DFT results

[ωB97X-D3(BJ) (ωB97X-V for some structures)] the gas-phase reaction Ru(cymene) + Si(OH)4 → RuH(OSi(OH)3)(cymene), second reactant: a molecular model of a silanol, in a model with no Si-H; surface modeled: silica; cymene: p-cymene (remark: another of the model's groups binds in the highest saddle, which may lie too low): activation entropy at 298 K and 1 bar relative to the separated reactants on the singlet surface = -213.0 J/(mol K), ZPE(TS) − ΣZPE(isolated reactants) for the singlet path = -1.7 kJ/mol
[B2GP-PLYP-D3(BJ)//ωB97X-D3(BJ)] the gas-phase ion-pair formation e⁻ + GaMe(CF3) → GaMe⁺ + CF3⁻ + e⁻ (remark: not checked against measurements): thermochemical threshold at 0 K = 7.51 eV
[r2SCAN+rVV10] adsorbed Si2H6 on bare Ir(111), coverage 0.98 per nm², reacted: split into Si2H2 (on Ir) and 4 × H (on Ir), 4 Si-H bonds opened: E_ads,nl (nonlocal dispersion part of the adsorption energy) = -0.57 eV
[LC-ωPBE-D3(BJ)/SMD//B3LYP-D4 with no outer waters] the aqueous equilibrium [Cd(H2O)7]²⁺ + C2O4²⁻ ⇌ [Cd(C2O4)(H2O)4] + 3 H2O, ligand, in any protonation state: oxalate (remark: the same calculation in ωB97M-V/SMD missed its lab check; the method's mean absolute error on like measurements is 8.8 log units): base-10 logarithm of the binding constant K at 25 °C = 13.6